Q: What does Tersoff (force field) give for α-cristobalite silica (-1% biaxial strain in the (110) plane)?
A: The ΔE vs. the undeformed cell is 0.655 meV/atom and the half-trace of the in-plane stress tensor (compression negative) is -0.689 GPa.

Task: estimate the r2SCAN meta-GGA result for Ca3PBr3 (Pm-3m, No. 221) (-0.5% uniaxial strain along [001]) (remark: without LO-TO splitting).
Answer: highest phonon wavenumber at q = 0 (without LO–TO splitting) 234 cm^-1